Computed values

1. Mo_2 on the (101) surface of α-cristobalite SiO2 bearing 4.9 Cl atoms per nm², most favorable stacked or standing-up configuration: r²SCAN+rVV10 min. d(Mo–Mo), intracluster 2.01 Å, closest contact with a surface Cl atom 3.20 Å, Q_Bader of the cluster 0.08 e, total Hirshfeld spin moment of the cluster 0.2 Bohr magnetons, cluster–support adhesion energy, E_adh (gas-phase cluster fixed in the adsorbed geometry as reference, positive for binding) 0.35 eV
2. 6-atom Mo cluster on TiN(111) terminated by a complete NH layer at the positions of the next N layer, most favorable stacked or standing-up configuration: r²SCAN+rVV10 (remark: an idealized termination) min. d(Mo–Mo), intracluster 2.25 Å, closest contact with a surface N atom 2.07 Å, Q_Bader of the cluster 2.11 e, total Hirshfeld spin moment of the cluster 0.1 Bohr magnetons, cluster–support adhesion energy, E_adh (gas-phase cluster fixed in the adsorbed geometry as reference, positive for binding) 7.94 eV